First-principles data

[transition-state theory on ωB97M-V//r2SCAN+rVV10] OH-terminated amorphous HfO2 (6.7 OH nm⁻²), reaction O-H* + HfCl4 → O-HfCl3* + HCl at a full inhibitor layer of 1,2-ethanedithiol (bound by ethanedithiol + OH* → C2H5S2* + H2O; 3.3 per nm²), 1.19 nm² cell, gas at 10 Pa (remark: not checked against measurements; an unconfirmed saddle; one patch of a glass that a learned potential made; with estimated vibrations): log10 of the rate constant from the adsorbed state in s⁻¹ at 250 °C = 2.0